First-principles data

methylated amorphous SiO$_{2}$ with 2.8 Si-CH$_{3}$/nm² and 1.4 OH/nm² (model of SiOCH), reaction O-H* + Ru(EtCp)(dmpd) → O-Ru(EtCp)* + Hdmpd (Ru(EtCp)(dmpd) = (2,4-dimethylpentadienyl)(ethylcyclopentadienyl)ruthenium) at a full inhibitor layer of acetic acid (bound by AcOH + OH* → C2H3O2* + H2O; 0.7 per nm²), surface cell area 1.45 nm², p = 10 Pa / transition-state theory on optB88-vdW//r2SCAN+rVV10 (remark: not checked against measurements; from a constrained structure, not a true saddle; one patch of a glass that a learned potential made; the slab may have a lower form; the top may be a constrained point on the way into the layer; with estimated vibrations) / log10 of the rate constant of the reaction from the adsorbed state in s⁻¹ (250 °C) -0.3
(2×1) oxygen-covered W(110) surface (½ ML in threefold sites), reaction RuCp2 → Ru(C5H5)* + C5H5* (RuCp2 = bis(cyclopentadienyl)ruthenium), surface cell area 1.13 nm², p = 10 Pa / transition-state theory on r2SCAN+rVV10 (remark: this method missed its lab check on sticking probabilities; a lower path may exist; the product can fall back, so it assumes a further step that takes 1 s; the saddle may be that of another motion; with estimated vibrations) / log10 of the net rate per site in s⁻¹, ignoring competing reactions (150 °C) -10.1 / log10 of the net rate per site in s⁻¹, ignoring competing reactions (250 °C) -8.2 / log10 of the net rate per site in s⁻¹, ignoring competing reactions (350 °C) -8.3 / log10 of the net rate per site in s⁻¹, ignoring competing reactions (450 °C) -8.9
amorphous HfO$_{2}$ film surface with an areal OH density of 6.7/nm², reaction O-H* + Hf(MeCp)2Me(OMe) → O-Hf(MeCp)2(OMe)* + CH4 (Hf(MeCp)2Me(OMe) = methoxo(methyl)bis(methylcyclopentadienyl)hafnium) at a full inhibitor layer of ethanol (bound by EtOH + OH* → C2H5O* + H2O; 5.9 per nm²), surface cell area 1.19 nm², p = 10 Pa / transition-state theory on r2SCAN+rVV10 (remark: not checked against measurements; a higher saddle may lie on the way; a surface atom is drawn up, over an unknown barrier; an unconfirmed saddle; one patch of a glass that a learned potential made; with estimated vibrations) / log10 of the prefactor of the reaction from the adsorbed state in s⁻¹ (250 °C) 10.1 / log10 of the rate constant of the reaction from the adsorbed state in s⁻¹ (250 °C) -21.6
bare C54-TiSi2(001), reaction HfCp(OMe)3 → Hf(C5H5)(OMe)2* + OMe* (HfCp(OMe)3 = (cyclopentadienyl)trimethoxohafnium), 1.57 nm² cell, gas at 10 Pa / transition-state theory on r2SCAN+rVV10 (remark: this method missed its lab check on sticking probabilities; other bonds change too; the product can fall back, so it assumes a further step that takes 1 s; the slab has a lower form) / log10 of the net rate per site in s⁻¹, ignoring competing reactions (150 °C) -0.5 / log10 of the net rate per site in s⁻¹, ignoring competing reactions (250 °C) -0.2 / log10 of the net rate per site in s⁻¹, ignoring competing reactions (350 °C) -0.1 / log10 of the net rate per site in s⁻¹, ignoring competing reactions (450 °C) 0.1